compound, space group, method, result
tetragonal V5Sb4, No. 87, r2SCAN meta-GGA, site-projected magnetic moment of Sb -0.13 μ_B
hexagonal LaYCo8B2, No. 191, r2SCAN meta-GGA, site-projected magnetic moment of La -0.20 μ_B; site-projected magnetic moment of Y -0.23 μ_B; site-projected magnetic moment of B -0.08 μ_B
rhombohedral PaSnCl6, No. 148, r2SCAN+rVV10, site-projected magnetic moment of Pa 0.93 μ_B
TiNb2S4, C2/m, r2SCAN meta-GGA, site-projected magnetic moment of Ti 0.78 μ_B